| compound | symmetry | case | theory | remark | result |
|---|---|---|---|---|---|
| MgScNiCu | F-43m | Cd substituting for Sc, 1 in 8 | SG4 | - | ΔE_sub 0.98 eV |
| Bi₄CdGa₄S(010) surface | R3m | 4.4 Å thick film | r²SCAN | - | surface energy per unit area 0.30 J/m² |
| double perovskite AlCa₂NbO₆(010) surface | - | 5.4 Å thick film | HSE06 | - | surface energy per unit area 1.14 J/m² |
| SrGeSe3 | C2/m | - | GGA-PBEsol | doubtful | static dielectric constant κ 13.8 |
| AgInPdRh(110) surface | F4̄3m | 9.0 Å thick film | r²SCAN | - | surface energy per unit area 1.35 J/m² |
| ordered Li₂CdSiSe₀.₅S₂.₅Te | P1 | - | MACE-MPA-0 (machine-learned potential) | - | aggregate shear-wave velocity VS 2.104 km/s; Debye temperature from elastic constants 243.4 K |
| CrIrMnSi | F4̄3m | - | vdW-DF-cx | doubtful | net magnetic moment μ 0.50 Bohr magnetons per atom |
| Al₂Cu₄ScTi | I4₁/amd | - | HSE06 | doubtful: it includes the strain energy of another functional's geometry | E_f -0.38 eV/atom |